Simulation summary

Cd₄Ir (Im3̄m) was studied in DFT-r2SCAN, where its volumetric mass density equals 8.86 g/cm3, its cohesive energy equals 2.32 eV/atom and its electronic DOS g(E_F) equals 0.51 per eV per atom.